DFT results

compound	symmetry	case	method	remark	maximum site-projected spin moment [μB]
BaFeO6Te	P312	(11-20) facet, 10.2 Å thick film	r2SCAN+rVV10	-	3.231
CoFe2O9Sr3	P-3m1	-	r2SCAN	-	3.050
Bi2MnS4	I41/amd	-	r2SCAN	-	4.349
Ba3CaFe2O12Sr2	P-4	-	HSE06	-	2.701
AgCrS4Ti	P2/m	-	WC	-	2.890
BaCrF8Sr2	P-1	-	r2SCAN	-	3.264
wolframite-type scandium orthotantalate	P2/c	Li_{Sc} defect, sublattice concentration 1/4	PBEsol	-	0.356
lutetium(III) fluoride	Pm-3m	V_{F}^0 defect, periodic cell with 32 atoms	r2SCAN	doubtful: the result may have an error that comes from the set-up or the analysis	0.045
perovskite O3VY	Pnma	(100) facet, 8.4 Å thick film	HSE06	-	1.618
normal spinel nickel(II) aluminate	-	-	r2SCAN+rVV10	-	1.625
Pt2Se8SnV	P2/m	-	HSE12s	-	1.946
K3CrH6	Fm-3m	(110) surface, 8.9 Å film	PBEsol	-	2.234